Calculated properties

According to r2SCAN meta-GGA, Na₂Sn₂Ge₂O₇ in P-3, no. 147 has a C11 of 116 GPa, a C12 of 42.7 GPa, a C13 of 17.6 GPa, a C33 of 89.0 GPa, a C44 of 19.2 GPa and a C14 of -2.5 GPa.
According to r2SCAN meta-GGA, SrRhIr in Imma, no. 74 has a C44 of 57.7 GPa, a C55 of 55.0 GPa and a C66 of 46.3 GPa.